Simulation summary

Compound  Space group  System  Method  Maximum atomic displacement in the host lattice [Å]
wurtzite GeC  P63mc  neutral Ge interstitial, 48-atom cell  PBE  0.246